CuWO<sub>3</sub>F<sub>2</sub>(0 0 1) slab (space group No. 11), terminated by a half-occupied layer of Cu over 2 F, from the bulk band edges | HSE06 | EA 5.13 eV
magnesium cyanamide (MgCN<sub>2</sub>) (space group No. 194), (10-11) slab, terminated by a half-occupied layer of Mg over N, from the bulk band edges | r2SCAN | EA 0.52 eV
MnGeO<sub>4</sub>(1 1 0) slab (space group No. 65), terminated by O over Mn, from the bulk band edges | HSE06 | EA 6.70 eV
Ti<sub>3</sub>Sn<sub>5</sub>S<sub>12</sub>(0 0 1) slab (space group No. 6), terminated by S over Sn and S, from the bulk band edges | r²SCAN+rVV10 | EA 5.15 eV
ordered GaAs<sub>0.875</sub>P<sub>0.125</sub>(1 1 0) slab (space group No. 216), terminated by Ga<sub>4</sub>As<sub>4</sub> over Ga<sub>4</sub>As<sub>3</sub>P, from the bulk band edges | HSE06 | EA 3.83 eV
Ba<sub>3</sub>In<sub>2</sub>O<sub>5</sub>Cl<sub>2</sub>(0 0 1) slab (space group No. 139), terminated by Cl over Ba, from the bulk band edges | r2SCAN | EA 3.45 eV
skippenite (Bi<sub>2</sub>TeSe<sub>2</sub>) (space group No. 166), (01-111) slab, terminated by Se over Bi and Te, from the bulk band edges | r²SCAN+rVV10 | EA 4.32 eV
MgBe<sub>2</sub>N<sub>2</sub>(10-12) slab (space group No. 164), terminated by N over Be, from the bulk band edges | HSE06 | EA 0.13 eV